Calculated properties

gas-phase reaction Mo(N(CH3)2)4 + Si(OH)(NH2)3 → Mo(OSi(NH2)3)(N(CH3)2)3 + HN(CH3)2, second reactant: a molecular model of a silanol on nitride; surface modeled: silicon nitride; ωB97M-V//ωB97X-D3(BJ) (remark: not checked against measurements; the new group bends back onto the metal, which a surface may not allow); enthalpy of reaction at 298 K: -33.7 kJ mol⁻¹; reaction Gibbs free energy (T = 100 °C, p = 1 bar): -31.2 kJ mol⁻¹; reaction Gibbs free energy (T = 200 °C, p = 1 bar): -30.4 kJ mol⁻¹; reaction Gibbs free energy (T = 300 °C, p = 1 bar): -29.4 kJ mol⁻¹; reaction Gibbs free energy (T = 400 °C, p = 1 bar): -28.4 kJ mol⁻¹
Al3Ti (space group #139), suspended 1.29 nm diameter [100]-oriented nanowire, tI8 D0₂₂ lattice, 32 atoms per period along the axis, as Al24Ti8; r2SCAN (remark: magnetic here, unlike the bulk, perhaps spuriously); maximum atomic magnetic moment: 1.64 μB; minimum local magnetic moment (negative if antiparallel to the largest): -0.27 μB; summed site magnetic moments Σm_i per 32-atom cell: 4.58 μB
the gas-phase silylation HfI4 + Si2Cl6 → Hf(SiCl3)I3 + SiCl3I; ωB97X-D3(BJ) (remark: an atom bridges the metal and another atom in the product); ΔS_rxn at 298 K and 1 bar: 27.5 J/(mol K); zero-point vibrational energy contribution to the heat of reaction: -1.3 kJ mol⁻¹
amorphous In-Ga-Zn oxide (In:Ga:Zn = 3:2:1), O atom (bonded to 2 In and 1 Ga; 3.20 Å from the defect) at an O vacancy (charge +2; the missing O was bonded to 4 In; nearest metals In at 2.3 Å, In at 2.4 Å, In at 2.6 Å, In at 2.7 Å and Ga at 3.3 Å); r2SCAN (remark: such values missed their lab check; a learned potential made the glass; the structure isn't a minimum in HSE06); ¹⁷O quadrupolar coupling constant C_Q: 5.62 MHz; electric-field-gradient (EFG) asymmetry η: 0.56
amorphous In-Zn mixed oxide with a molar In-to-Zn ratio of 1:5, O atom (neighbours Zn at 1.96 Å (which has 5 O), Zn at 1.99 Å (4 O), Zn at 2.01 Å (4 O), In at 2.08 Å (4 O); 2.57 Å from the defect) at an O vacancy holding one H (charge -1; as H on metal; the missing O was bonded to 2 In and 1 Zn; nearest metals In at 1.7 Å, Zn at 1.8 Å, In at 2.6 Å, Zn at 2.8 Å and In at 3.0 Å); LAK ΔSCF on r2SCAN geometries (remark: not checked against measurements; a learned potential made the glass; it may ionize in a larger cell; metals trap two of the electrons, and in HSE06 such forms are almost never as stable as charge +1; without the cell's charged background, about 0.2 eV higher per unit of positive charge); core-electron binding energy shift ΔCEBE of O 1s from the O mean in the defect-free film: -0.38 eV
pristine GaN(10-10), ordered monolayer of the sulfonic acid C6H6O3S (R-SO3H → RSO3* + H*, R = phenyl, H* on a surface anion); r2SCAN+rVV10 on rev-vdW-DF2 geometries (remark: this kind of calculation missed its lab check); grafting density giving the lowest per-molecule energy (of 2.43, 3.04 and 4.06): 3.04 molecules/nm²
clean Al(111) surface, C atom (in C5H5Co; bonded to H, 2 C and Co; one of 5 alike) of the adsorbed product of the step Co(C5H5)(CO)* → Co(C5H5)* + CO* (earlier: CoCp(CO)2 dissociates at its bond to CO), surface concentration Γ = 0.91 nm⁻²; RPBE ΔSCF on r2SCAN+rVV10 geometries (remark: not checked against measurements; the product may have lower forms); core-level C 1s binding-energy shift (relative to C bonded to H, 2 C and Co in gaseous CoCp(CO)2, after adding the adsorbate-free surface's work function): -2.32 eV
gaseous GaCl2(OMe), name: dichloro(methoxo)gallium; G0W0@ωB97X-D3(BJ)//ωB97X-D3(BJ) (remark: not checked against measurements); negative of the energy of occupied level 14 relative to vacuum, counted from the highest, degenerate levels grouped: 27.9 eV; negative of the energy of occupied level 15 relative to vacuum, counted from the highest, degenerate levels grouped: 31.2 eV
ZrO2:(Ge,Ti) in the polar Pca2₁ phase, on 6.25% and 6.25% of cation sites respectively, cell and ions relaxed to zero stress, single Zr28Ge2Ti2O64 SQS cell, single-domain state, 1 along the long axis, 3 along P measured from the fluorite phase; r2SCAN+rVV10 (remark: not checked against measurements; the polar phase is strongly distorted); substrate-clamped piezoelectric response d33,f along c: -6.39 pm/V
GaAs (space group #216), ordered N-for-As substitution (1 per 8 As sites), neutral Ga8As7N supercell, space group F-43m, uniaxial tension along [111], all other stress components relaxed; r2SCAN; relative change in volume ΔV/V0 under 1% tensile strain: 0.6 %; relative change in volume ΔV/V0 under 2.5% tensile strain: 1.6 %; relative change in volume ΔV/V0 under 3.8% tensile strain: 2.4 %; relative change in volume ΔV/V0 under 4.4% tensile strain: 2.8 %; relative change in volume ΔV/V0 under 5% tensile strain: 3.3 %; relative change in volume ΔV/V0 under 6.2% tensile strain: 4.2 %
a Ge dangling bond (backed by three O) near the interface of nitrided GeO2 on Ge(001), 5.1 Å into the amorphous GeO2 from interface 1, total charge 0, reaction: Ge• + H2O → Ge-OH + H; HISS (remark: one path at one site in one model; the released atom ends up bonded, not free; an end point may not be fully relaxed; the path dips below its end; not checked against measurements); ΔE = E_final − E_initial: 0.02 eV
polar o-HfO2 with 6.25% of the cations replaced by Lu and 1.56% of the O sites left vacant as compensation, single-domain (001) epitaxial film at -2% in-plane biaxial strain, single Hf30Lu2O63 SQS, 1 ∥ long axis, 3 ∥ polarization defined relative to the fluorite phase; r2SCAN (remark: not checked against measurements); effective piezoelectric coefficient d33,f of a clamped film along the film normal: -1.36 pm/V
oxygen vacancy (V_O) in amorphous indium lanthanum oxide with In:La = 5:1, site-averaged, EF at the CBM, relative to ½O2; HISS (remark: a learned potential made the glass; not checked against measurements; some of its traps are shallow in r2SCAN, and may ionise in a larger cell; at some sites another trap is over 1 eV lower); formation energy in charge state 0: 4.16 eV
interstitial O at the interfaces of SiO2 with both polar surfaces of 4H-SiC, 4.6 Å into 4H-SiC from interface 1, Si face (0001) of 4H-SiC against SiO2, bonded to 1 C + 1 Si at charge 0 and to 3 Si at charge -2; HSE06 (remark: one site in one model; a charge may be bound only by the small cell; this method missed its lab check); A_iso(29Si) of the atom with the highest spin population, q = -1: -59.9 MHz
free-standing graphene with a single C vacancy whose 3 rim atoms are replaced by N, 71-atom sheet supercell; r2SCAN+rVV10; net magnetic moment: 1 μB; radius of the widest straight channel through the sheet (to the nuclei): 1.49 Å; out-of-plane buckling: 0.38 Å; largest displacement of an atom as the defect relaxes: 0.22 Å
amorphous-phase La2Si2O7, reaction Si-O + H2 → Si-H + H-O of one molecule with one Si-O bond, local geometry of one site picked for a low-energy final state: 1.64 Å bond from the attacked Si (4 O ligands) to the leaving O (bound to 1 Si and 2 La, angles to the bond 96° and 108°); rev-vdW-DF2 on r2SCAN+rVV10 geometries (remark: barely checked against measurements; a learned potential made the glass; other bonds change too; probably about 0.2 eV too low, to judge by coupled cluster on molecules; the search is unsure in glasses with a metal; the highest of 3 saddles; includes the molecule's move from another atom, where it may react more easily; a higher saddle may lie on the way); E_act with respect to the molecule's most favorable state next to the bond: 1.17 eV
silicon cluster Si(SiH3)2F-H: Si-H cleavage by acid hydrolysis with aqueous H3O⁺, 3 extra explicit H2O, [etchant] = 1 M, associative pathway; LC-ωPBE-D3(BJ)/SMD//B3LYP-D4 (remark: this method missed its lab check; no saddle was found, so a constrained structure stands in for it; probably too high, as the hydronium must stay beside the bond); ΔG of TS1 for Si-O bond formation at 25 °C with respect to the separate reactants: 75.7 kJ mol⁻¹
alpha-Al2O3 (space group R-3c), Ca on Al's site next to F on O's site, charge -2; r2SCAN (remark: such values missed their lab check); oxygen 1s initial-state core-level shift (CLS) in binding energy with respect to the pristine crystal, for the one atom with the lower value among 2 inequivalent types 2.4 Å from the center of the defect: -1.82 eV; initial-state ΔEB(O 1s) w.r.t. perfect crystal (one atom at r = 2.4 Å from defect center, higher-valued of 2 site types at this r): -1.21 eV; oxygen 1s initial-state core-level shift (CLS) in binding energy with respect to the pristine crystal, for the one atom with the lower value among 2 inequivalent types 2.7 Å from the center of the defect: -1.47 eV; initial-state ΔEB(O 1s) w.r.t. perfect crystal (one atom at r = 2.7 Å from defect center, higher-valued of 2 site types at this r): -1.17 eV; O 1s EB(defective) − EB(pristine) in the initial-state picture for an atom 2.8 Å from the defect centre: -1.00 eV; initial-state O 1s core-level binding energy shift relative to pristine bulk for an atom 3.1 Å from the defect center (3rd highest value among 3 inequivalent site types at that distance): -1.44 eV
β-Si3N4, complex of a carbon substitutional on silicon and a germanium substitutional on silicon, charge -1, spin 1/2, about C1 symmetry, nucleus: Ge with 4 N at 1.81 to 1.88 Å, part of the defect, 3.02 Å from the atom with the most spin; DD-PBE0 on HSE06 geometries (remark: the isotropic part lacks core polarization); ⁷³Ge Fermi contact hyperfine interaction: -76.4 MHz; b(⁷³Ge) (hyperfine tensor with A∥ = a + 2b): -2.47 MHz
gaseous CoCp(CO)(thf), name: carbonyl(cyclopentadienyl)(tetrahydrofuran)cobalt; G0W0@ωB97X-D3(BJ)//ωB97X-D3(BJ) (remark: not checked against measurements; a ground state's spin is unsure); negative of the energy of occupied level 25 relative to vacuum, counted from the highest, degenerate levels grouped: 15.5 eV; negative of the energy of occupied level 26 relative to vacuum, counted from the highest, degenerate levels grouped: 15.6 eV; negative of the energy of occupied level 27 relative to vacuum, counted from the highest, degenerate levels grouped: 16.8 eV; negative of the energy of occupied level 28 relative to vacuum, counted from the highest, degenerate levels grouped: 17.3 eV; negative of the energy of occupied level 29 relative to vacuum, counted from the highest, degenerate levels grouped: 17.6 eV; negative of the energy of occupied level 30 relative to vacuum, counted from the highest, degenerate levels grouped: 17.7 eV
first-formed intermediate in the aqueous reaction of H3PO4 with the ZrO2 model cluster Zr(OH)3-OZr(OH)3 that cleaves the zirconium–oxygen bond, 2 further explicit waters, etchant at 1 mol/L, a path on which the metal first binds the new group; at this point: with the bond whole and a new group other than water on the metal; B3LYP-D4/C-PCM; interatomic distance r(Zr-O) for the bond to the departing group: 2.014 Å
ferroelectric o-phase (Pca21) Hf0.5Zr0.5O2 (111) layer between two grounded Ru (0001) contacts, 6 cation planes thick, ordered alloy, hcp Ru strained to fit the film, abrupt single-domain model, polarization relative to cubic fluorite, W replacing the metal in the top electrode's first plane, P pointing away from the top interface; TASK on r2SCAN+rVV10 geometries (remark: the same calculation in HSE06 missed its lab check); electron injection barrier at the electrode from which the polarization points away: 1.87 eV; electron SBH at the interface on the head side of the polarization vector: 2.42 eV; hole Schottky barrier height with polarization pointing away from the interface: 3.43 eV; hole Schottky barrier height with polarization pointing toward the interface: 2.88 eV
α-quartz GeO2 (space group P3121), Sn migration by the interstitial mechanism, path: the lowest for long-range travel along one line, charge +4; HSE06 (remark: depends on the cell's size; not checked against measurements); diffusion energy barrier: 0.85 eV
Bi/Ag(100) (single adatom); r2SCAN+rVV10; shortest interatomic distance to Ag at the top of the lowest hopping barrier: 2.68 Å; vertical distance above the clean surface's outermost atom at the saddle of the minimum-barrier hop: 2.05 Å; QTAIM (Bader) charge at the saddle point of the lowest-barrier hop: 0.07 e; absolute Hirshfeld spin moment of the adatom at the saddle point of the easiest hop: 0.00 μB